Tetrakis(dimethylamido)hafnium adsorbed on a full inhibitor layer of phenol (bound by phenol → C6H5O* + ½ H2; 2.5 per nm²), less one molecule per cell, on bare ruthenium(0001) (surface cell area 1.57 nm²) was studied in optB88-vdW//r²SCAN+rVV10 (remark: not checked against measurements), where its molecular adsorption energy, E(surface + molecule) − E(surface) − E(molecule) equals -1.20 eV.

(ethylcyclopentadienyl)(pyrrolyl)ruthenium adsorbed on a full inhibitor layer of bis(dimethylamino)dimethylsilane (bound by SiMe2(NMe2)2 → SiC4H12N* + C2H6N*; 1.1 per nm²), less one molecule per cell, on clean TiN(100) surface (1.78 nm² surface unit cell, gas-phase pressure of 10 Pa) was studied in transition-state theory on rev-vdW-DF2//r²SCAN+rVV10 (remark: not checked against measurements; with estimated vibrations), where its lg θeq for molecular adsorption at 250 °C, with no reactions considered equals 0.0.

Within rev-vdW-DF2//r²SCAN+rVV10, a full inhibitor layer of (tert-butyl)(dimethylamino)dimethylsilane (bound by SiMe2(tBu)(NMe2) → SiC8H20N* + ½ H2) on bare tungsten(110) (1.48 nm² supercell, coverage of 2.0 molecules/nm²) (remark: r2SCAN+rVV10 missed its lab check on layers' densities and losses; its electronic state is in doubt) is found to have a mean energy of reaction per molecule of -1.16 eV.

The reaction O-H* + MoCl5 → O-MoCl4* + HCl on aminated m-HfO2(001) slab carrying bridge-bonded NH2 (3.8 nm⁻²) and bridge-bonded OH (3.8 nm⁻²) (surface cell area 1.06 nm²) was studied in HSE06-D3(BJ)//r²SCAN+rVV10 (remark: r2SCAN+rVV10 missed its lab check on barriers; the slab has a lower form), where its transition-state energy referenced to the reactants at infinite separation equals -1.54 eV and its largest on-path barrier, referenced to a local minimum along the path equals 1.13 eV.